Within hybrid DFT (HSE06), monoclinic Ag$_2$SnSe$_2$ (C2/c) is found to have a computed E$_{gap}$ of 0.07 eV.